Sc3Ga2N5 (Immm), (010) surface, 8.9 Å film by HSE06 → electron affinity 2.6 eV
HMnCl3 (P-1), sheet, 1 layer by r²SCAN+rVV10 (remark: not the ground state) → electron affinity 3.6 eV
dysprosium orthotantalate(010) slab (P2/c), 5.4 Å film by r²SCAN (remark: not the ground state) → electron affinity 5.2 eV
SrHOBr(010) slab (C2/m), 8.5 Å film by MS1 → electron affinity 1.3 eV
lanthanum palladium oxide La2PdO2 (I4/mmm), (100) face, 7.9 Å film by vdW-DF2 → electron affinity 2.8 eV
zinc cadmium telluride Zn2CdTe3 (Cmc21), (100) face, 6.6 Å film by SG4 → electron affinity 3.3 eV
Al2BAs3(010) slab (Imm2), 22.8 Å film by PBEsol → electron affinity 4.1 eV
Mg2SnSiAs4 (I-4), (100) surface, 15.0 Å film by HSE06 → electron affinity 3.5 eV
Sr2PdO4 (Pbam), (010) surface, 9.8 Å film by HSE06 → electron affinity 2.5 eV
titanium orthosilicate(100) slab (P-421m), 6.6 Å film by TM → electron affinity 5.4 eV
Ca2LaSbO6(001) slab (P21/c), 16.5 Å film by PBEsol+D3 (remark: doubtful: the cells may differ in a second way, such as a distortion that only some of them made, so their differences needn't come from the stated change) → electron affinity 0.9 eV
rubidium gold copper telluride Rb2AuCuTe2, film, in (100) orientation,, about 8 Å thick (on the ordered crystal's own axes), with Tl for the outermost Rb by HISS → electron affinity 4.3 eV
Ba2TlPCl2(11-20) slab (P-6m2), 4.4 Å film by WC → electron affinity 2.5 eV
barium zirconium tungsten nitride BaZrWN4 (P21/m), (110) face, 8.0 Å film by mTASK (remark: doubtful: the cells may differ in a second way, such as a distortion that only some of them made, so their differences needn't come from the stated change) → electron affinity 0.5 eV
CaLaPTe(11-20) slab (R3m), 15.1 Å film by HSE12 → electron affinity 2.9 eV
Pb4GeTe5(100) slab (I4), 15.0 Å film by r²SCAN+rVV10 → electron affinity 3.7 eV
Sr2As (I4/mmm), (100) surface, 4.8 Å film by HSE06 → electron affinity 2.1 eV
SiSn(10-10) slab (P-3m1), 11.0 Å film, hydrogen-capped by PBEsol → electron affinity 3.8 eV
MgPb3S2Se2(10-10) slab (R-3m), 5.9 Å film by r²SCAN → electron affinity 3.9 eV
indium gallium arsenide InGa2As3 (C2221), (110) face, 16.5 Å film by PBEsol → electron affinity 3.9 eV
Li2Ba2ThS5 (C2/m), (010) surface, 8.4 Å film by r²SCAN → electron affinity 2.5 eV
magnesium silver indium sulfide Mg2AgInS4 (Cm), (010) face, 10.1 Å film by HSEsol → electron affinity 4.0 eV
ScInZnSe3 (Cmcm), (110) surface, 3.7 Å film by vdW-DF → electron affinity 3.6 eV
tantalum vanadium molybdenum oxide TaVMo2O11 (R3m), 2D form, 2 layers by rev-vdW-DF2 (remark: doubtful) → electron affinity 8.0 eV